Calculated properties

RPBE//r2SCAN+rVV10 gives the etch step *In + *OH + HF(g) + H2O(g) → *In-F + H2O(g) + H2O(g) (HF turning OH into H2O, with H2O as the proton's relay, with its F going to In) on amorphous InGaZnO4 surface bearing 6.9 OH per square nanometre (simulation cell with a 1.16 nm² cross-section parallel to the surface) (remark: not checked against measurements; one patch of a glass that a learned potential made; the surface is metastable, as it has a lower form) a total adsorption energy of both molecules before reaction, negative if bound of -1.14 eV, a reaction energy at infinite separation of both reactants and products of -0.62 eV, a reaction energy from the separated reactants to the adsorbed products, before desorption of -1.13 eV and a total desorption energy of both gaseous products of 0.52 eV.
PBE0-D3(BJ)//ωB97X-D3(BJ) gives the fragmentation of an isolated Ta(CF3)Cl4 molecule into TaCl4⁻ and CF3 upon electron attachment (remark: not checked against measurements; a ground state's spin is unsure) a thermodynamic threshold energy at 0 K of 0.21 eV.
r2SCAN+rVV10 on rev-vdW-DF2 geometries gives an ordered monolayer of the phosphonic acid C4H11O3P (R-PO(OH)2 → RPO3H* + ½ H2, R = butyl) on bare W(110) substrate (remark: not checked against measurements; a small difference, which magnifies errors) a differential reaction energy per molecule from 3.54 to 4.04 molecules/nm² (negative = favorable) of -3.6 eV and a differential reaction energy per molecule from 4.04 to 4.72 molecules/nm² (negative = favorable) of -4.1 eV.
a collision-limit estimate on PBE0-D3(BJ) predicts that the gas-phase reaction SnCl3(StBu) → SnCl3 + StBu (remark: not checked against measurements) has an upper-bound log10 k(p→∞) at 200 °C, with k in s⁻¹ of -10.3, an upper-bound log10 k(p→∞) at 300 °C, with k in s⁻¹ of -5.1 and an upper-bound log10 k(p→∞) at 400 °C, with k in s⁻¹ of -1.4.
r2SCAN+rVV10 gives gaseous InF(NMe2)2 an energy change on forming the dimer from two monomers, per dimer of -2.37 eV.
HSE06 on r2SCAN geometries predicts that an In atom (neighbours O at 2.08, 2.18, 2.22 and 2.24 Å; H at 1.80 Å; nearest metal Zn at 3.00 Å; 1.8 Å from the defect) at an O vacancy holding two H (charge 0; as two H on metals; the missing O was bonded to 2 In and 1 Zn; nearest metals Zn at 1.9 Å, In at 2.0 Å, In at 2.1 Å, In at 3.1 Å and In at 3.4 Å) in amorphous InZnO_x (In/Zn = 1/1) (remark: such values missed their lab check, which had only other elements; a learned potential made the glass; includes a lasting rearrangement of the glass) has a ¹¹⁵In quadrupolar coupling constant C_Q of -233 MHz and a quadrupolar asymmetry parameter ηQ of 0.18.
a collision-limit estimate on ωB97M-V//PBE0-D3(BJ) predicts that the gas-phase reaction Co(acac)(CO)2 → Co(CO)2 + acac (acac: acetylacetonato) (remark: not checked against measurements; a ground state's spin is unsure) has an upper-bound log10 k(p→∞) at 200 °C, with k in s⁻¹ of -19.9, an upper-bound log10 k(p→∞) at 300 °C, with k in s⁻¹ of -13.2 and an upper-bound log10 k(p→∞) at 400 °C, with k in s⁻¹ of -8.4.
B2GP-PLYP-D3(BJ)//ωB97X-D3(BJ) predicts that the gas-phase dissociative electron attachment e⁻ + GaMeI → GaI⁻ + CH3 (remark: not checked against measurements) has a thermodynamic threshold energy at 0 K of 0.44 eV.
B2GP-PLYP-D3(BJ)//ωB97X-D3(BJ) predicts that the gas-phase dissociative ionization e⁻ + CuI2 → CuI + I⁺ + 2 e⁻ (remark: not checked against measurements; the double hybrid and the other functionals disagree) has a thermodynamic threshold energy at 0 K of 10.97 eV.
hybrid DFT (HSE06) gives selenium on the nitrogen site in beta-Si3N4 (ground-state structure at each charge state q) (remark: a doubtful state; its two charges lie on unlike sites or axes; not checked against measurements) a (-1/-3) charge transition level above the VBM at -1.5% hydrostatic volume change of 4.427 eV, a (-1/-3) charge transition level above the VBM at +1.5% hydrostatic volume change of 4.647 eV, a thermodynamic transition level ε(-1/-3) relative to the valence band maximum under +2% biaxial strain in the (001) plane of 5.150 eV, an ε(-1/-3) − E_VBM for the lowest-energy orientation under [100] uniaxial stress at -1% strain of 4.457 eV and an ε(-1/-3) − E_VBM for the lowest-energy orientation under [100] uniaxial stress at +1% strain of 4.635 eV.
PBE0-D3(BJ) on r2SCAN+rVV10 geometries gives the reaction Si-Si + HCl → Si-Cl + H-Si of one molecule with one Si-Si bond in hydrogenated amorphous silicon carbide (SiC:H) with 42% H (modelled as Si40C44H60) (at one 2.49 Å bond picked for a low product, with the attacked Si bonded to 1 H, 2 C and 1 Si, and the leaving Si to 3 C and 1 Si at angles of 98°, 107° and 135° to the bond) (remark: the glass is a bond-switching model) a computed zone-center band gap of the bare supercell before adding the molecule of 4.47 eV, a computed zone-centre energy gap of the cell before the neighbouring molecule reacts of 4.46 eV and a computed zone-center band gap of the reacted supercell of 4.60 eV.
transition-state theory on ωB97M-V//r2SCAN+rVV10 with a CCSD(T) cluster correction predicts that the reaction SbH3(g) → SbH2* + H* (dissociative adsorption; SbH2 goes to the Ge atom and H to the Si atom) at the two atoms of one dimer (bare Si and bare Ge) on otherwise H-saturated Si(001)(2×1) (cell cross-section 2.36 nm² parallel to the surface) (remark: r2SCAN+rVV10 missed its lab check on barriers) has a log10 of the surface reaction rate constant in s⁻¹, starting from the adsorbed state, at 800 °C of 10.0 and a log10 of the surface reaction rate constant in s⁻¹, starting from the adsorbed state, at 1000 °C of 10.3.